Compound  Space group  System  Method  Remark  Result
m-hafnium dioxide  -  defect pair of Si replacing Hf and W replacing Hf, defect charge of +2  r2SCAN  -  Bader charge of O (one atom 1.5 Å from the defect's centre) -1.15 e; Bader charge of O (one atom 1.6 Å from the defect's centre) -1.22 e; Bader charge of O (one atom 2.0 Å from the defect's centre) -1.49 e; Bader charge of O (mean over 2 atoms 2.4 Å from the defect's centre) -1.49 e; Bader charge of O (one atom 2.7 Å from the defect's centre) -1.27 e; Bader charge of O (one atom 2.8 Å from the defect's centre) -1.29 e
boron monophosphide  No. 216  Mn substituting for B at the B core of a 30° Shockley partial, Burgers vector 1/6⟨112⟩, line along ⟨110⟩, glide plane (111), core structure: glide set, with its core atoms paired along the line, one defect per 12.8 Å of line  r2SCAN  this method missed its lab check in Si  binding energy to the dislocation (positive if they attract, Fermi level at mid-gap, charge 0 at the core and -1 in the bulk) 1.88 eV; binding energy to the dislocation (positive if they attract, charge +1) 2.13 eV; binding energy to the dislocation (positive if they attract, charge 0) 1.72 eV
solid Hg(C12H28NP2Se2)2 (C12H28NP2Se2 has SMILES CC(C)P(=[Se])(N=P([Se-])(C(C)C)C(C)C)C(C)C)  -  molecular solid, P1̄, 2 f.u. per primitive cell  rev-vdW-DF2  -  mean Hg-Se bond length 2.694 Å; shortest intermolecular H-H contact 2.14 Å; shortest intermolecular C-C contact 3.30 Å; shortest intermolecular Se-H contact 2.83 Å
reaction PtCl2(CO)2* → PtCl2(CO)* + CO* on Si-terminated PtSi(011) (axes b < a < c) precovered with 5.7 I per nm²  -  periodic surface cell of 1.58 square nanometres  optB88-vdW//rev-vdW-DF2  the same calculation in rev-vdW-DF2 missed its lab check on clean surfaces' barriers; the surface itself rearranges; the layer rearranges into a higher form than its reference, and a lower one may exist; getting through the layer probably has a higher barrier; only an estimate, as no saddle converged  energy of the transition state relative to the gas-phase reactant 0.65 eV
α-cristobalite SiO₂(101) slab bearing 4.9 single silanols (≡Si-OH) per square nanometer of surface  -  band of the Hf-Cl stretch of Cl bonded to Hf (one mode per cell) at the reacting site after the step B-O-H* + HfCl4 → B-O-HfCl3* + HCl (earlier: BCl3 binds at O-H and loses Cl as HCl, then H2O replaces the grafted group's Cl with OH, releasing HCl (twice)), slab model with a cell area of 1.6 nm²  PBEsol  such values missed their lab check in r2SCAN+rVV10; the product may have lower forms; less sure, as it couples to atoms that were held  harmonic wavenumber 318 cm-1
a Si dangling bond (backed by two Si and one O) near the interface of SiO2 on Si(001)  -  1.2 Å into the Si from interface 1, total charge 0, reaction: Si-H → bare Si + H on a nearby anion  HSE06  one path at one site in one model; this method missed its lab check  forward barrier 3.08 eV
substitutional La on an Al site with added H near the amorphous Al₂O₃/amorphous InGaZnO₄ interface  -  1.1 Å deep in a-Al₂O₃, measured from interface 1  HSE06  one site in one model; shallow levels aren't counted; includes a wider rearrangement of the stack  stable charge across the gap of amorphous InGaZnO4 1 e
the gas-phase reaction Mo(MeCp)(CO)(NO) + Si(OH)(OSiH3)3 → MoH(OSi(OSiH3)3)(MeCp)(CO)(NO)  -  second reactant: a molecular model of a lone silanol; surface modeled: silica  r2SCAN-D4//ωB97X-D3(BJ)  not checked against measurements  activation enthalpy at 298 K (from separated reactants, singlet path) -56.0 kJ/mol
zirconium trialuminide  No. 139  freestanding [100]-oriented nanowire, 1.15 nm in diameter,, D0₂₃ structure, 24 atoms per repeat unit, composition Al₁₈Zr₆, 300 K, current along the wire axis  PBEsol + non-self-consistent spin-orbit coupling on rescaled r2SCAN geometries  not checked against measurements; functionals differ widely on its moments  ballistic conductance 4.20 G₀; ballistic conductance per cross-sectional area 0.317 ×10¹⁵ S/m²; ratio to the bulk's ballistic conductance per area 0.718; ratio to the bulk's conductivity (at the same constant relaxation time) 0.233
surface reaction (CH₃)₂NNH₂* → N(CH₃)₂* + NH₂* on the (111) facet of Rh precovered with 1.9 acac nm⁻²  -  1.57 nm² cell, acac: acetylacetonate  harmonic transition-state theory on optB88-vdW//rev-vdW-DF2  the same calculation in rev-vdW-DF2 missed its lab check on clean surfaces' barriers; may be too fast, as any rise to the separated fragments isn't counted  log10 of the forward rate constant in s⁻¹ (200 °C) 10.6; log10 of the forward rate constant in s⁻¹ (300 °C) 11.4; log10 of the forward rate constant in s⁻¹ (400 °C) 12.0
an O vacancy with added N near the interface of amorphous ZrO2 on amorphous Al2O3  -  0.1 Å into the amorphous Al2O3 from interface 1  HSE06  one site in one model; this method missed its lab check  isotropic N-14 hyperfine coupling of the atom with the most spin (charge state +4) 45.6 MHz
cubic SrTiO3 (Pm-3m) with Zr on 6.25% of the Ti sites (1.0×10²¹ cm⁻³)  -  periodic array of neutral dopants, at the undoped r2SCAN lattice, no spin-orbit coupling  LAK on r2SCAN geometries  not checked against measurements; forms that distort the whole host were lower  shift on doping of the lowest level into which the conduction band edge splits 0.040 eV; spectral weight of the lowest level into which the conduction band edge splits 87 %; shift on doping of the second-lowest level into which the conduction band edge splits 0.264 eV; spectral weight of the second-lowest level into which the conduction band edge splits 12 %
solid Ho(bipy)(hfac)3  -  ordered representation of a disordered molecular crystal, in space group P21/c, primitive cell containing 8 formula units  r2SCAN+rVV10//rev-vdW-DF2  the same calculation in rev-vdW-DF2 missed its lab check on differences between like compounds  static sublimation energy (no vibrations) 194.6 kJ/mol; sublimation enthalpy at 298 K (estimated as the static energy minus 2RT) 189.6 kJ/mol
polar o-Hf₀.₅Zr₀.₅O₂ with 6.25% of the cations replaced by Er and 1.56% of the O sites left vacant as compensation  -  film orientation (111), biaxial strain 0%, one Hf₁₅Zr₁₅Er₂O₆₃ SQS, switching path: uniform, polar ↔ spacer layer swap  PBEsol  the same calculation in r2SCAN+rVV10 missed its lab check; real films switch at far lower fields  intrinsic coercive field from the path's steepest slope (forward) 10.6 MV/cm; intrinsic coercive field from the path's steepest slope (backward) 8.5 MV/cm
surface reaction MoBr₄* → MoBr₃* + Br* over Si-terminated Mo₃Si(110) with a preadsorbed Br density of 7.4 per nm²  -  periodic surface cell of 1.35 square nanometres  harmonic transition-state theory on rev-vdW-DF2  this method missed its lab check on clean surfaces' barriers; may be too fast, as any rise to the separated fragments isn't counted  log10 of the forward rate constant in s⁻¹ (200 °C) -10.5; log10 of the forward rate constant in s⁻¹ (300 °C) -6.9; log10 of the forward rate constant in s⁻¹ (400 °C) -4.4; log10 of the reaction probability per collision from the gas (300 °C, if the layer doesn't block it) -20.8
polar o-Hf₀.₂₅Zr₀.₇₅O₂ with 6.25% of the cations replaced by Y and 1.56% of the O sites left vacant as compensation  -  relaxed lattice parameters and positions (zero stress), one Zr₂₃Hf₇Y₂O₆₃ SQS, no configurational averaging  LDA  not checked against measurements  computed band gap (counting any defect levels) 3.36 eV
bare InAs(110)  -  etch step CH2F2(g) → CH2F (on 1 As) + F (on 1 In) (CH2F2 breaking its C-F bond), 1.57 nm² cell  HSE06-D3(BJ)//r2SCAN+rVV10  not checked against measurements  activation barrier (from the adsorbed state) 1.11 eV; transition-state energy (relative to the separated reactants) 0.78 eV; reverse barrier 1.43 eV; overall barrier (largest rise from any state to a later one) 1.11 eV
monoclinic zirconium oxide  -  La replacing Zr, spin-polarized, total moment 2 μB at charge state +1 and 1 μB at charge state 0  HISS  the same atoms are lower as another defect; the host itself traps this carrier about as well; this method missed its lab check  transition level above valence band (+1/0) 0.79 eV; transition level below conduction band (+1/0) 5.35 eV
the second transition state in the aqueous oxidation of the Si-Si bond of Si(SiH3)2F-SiH3 (a cluster model of silicon) by peracetic acid with HF  -  3 further explicit waters, etchant at 1 mol/L, its parts already together, multistep oxidation; at this point: Si-O forms, Si-Si breaks, O-O breaks and 3 H transfers  ωB97M-V/SMD//B3LYP-D4  -  Si-Si Wiberg bond order (bond to the leaving group) 0.72; intrinsic atomic orbital charge on the central Si 0.70 e; intrinsic atomic orbital charge on the leaving Si 0.40 e
atomic N adlayer on the Si-terminated ZrSi₂(021) surface  -  axes c < a < b, 4.9 N atoms/nm²  rev-vdW-DF2  this method missed its lab check on pure metals  mean adsorption energy per N atom (N taken from gaseous NH3 minus 3/2 H2, negative if exothermic) -0.11 eV
amorphous TiSi2O6  -  one Cl2 molecule, at one cell's bottleneck, in a ring of 1 Ti, 5 Si and 6 O atoms, centred 1.86 Å from the nearest atom of the undisturbed glass, closest contact Cl to O 2.69 Å  r2SCAN+rVV10  not checked against measurements; a learned potential made the glass; for the intact gas, which may also react with the glass  barrier to permeation (highest point of the easiest path through the glass, relative to the free gas) 1.96 eV; barrier to diffusion (highest point of the easiest path through the glass, relative to the lowest site) 2.41 eV; zero-point correction to the barrier to permeation 0.05 eV
a-ZnSnO₃  -  reaction Zn-O + H2 → Zn-H + H-O of one molecule with one Zn-O bond, at one 2.07 Å bond of the attacked ZnO4 unit, selected for low transition-state energy, the leaving O bound to 3 Zn and 1 Sn at 97°, 111° and 125° from the bond  r2SCAN+rVV10  this method missed its lab check on reaction energies; a learned potential made the glass; the search is unsure in glasses with a metal; reducing the cations instead may be far more favourable; includes a lasting rearrangement of the glass  free energy of reaction (each gas at 1 bar, 25 °C) 1.07 eV; free energy of reaction (each gas at 1 bar, 400 °C) 1.57 eV; free energy of reaction (each gas at 1 bar, 900 °C) 2.25 eV
decomposition step of surface-bound cyclic CCHCHCHCH to cyclic CCCHCHCH plus adsorbed H on Ir(100)  -  -  harmonic transition-state theory on optB88-vdW//rev-vdW-DF2  the same calculation in rev-vdW-DF2 missed its lab check on barriers  log10 of the forward rate constant in s⁻¹ (200 °C) 7.8; log10 of the forward rate constant in s⁻¹ (300 °C) 8.8; log10 of the forward rate constant in s⁻¹ (400 °C) 9.4; log10 of the backward rate constant in s⁻¹ (300 °C, per site at unit coverages) 7.4
clean RuAl(110) slab  -  surface Ru atom (bonded to 6 Al and 4 Ru, and to 2 C of the adsorbate; 0.2 Å above the adsorbate-free surface's top heavy atom) beside intact adsorbed NiCp2, θ = 1.00 nm⁻²  r2SCAN ΔSCF on r2SCAN+rVV10 geometries  its lab check passed, but had no case like this; partly dissociated, with a bond stretched by over 18%  core-level Ru 3d5/2 binding-energy shift (relative to the substrate's own line) 0.33 eV; initial-state part of the Ru 3d5/2 shift (relative to the substrate's own line) 0.31 eV; final-state (screening) part of the Ru 3d5/2 shift (relative to the substrate's own line) 0.02 eV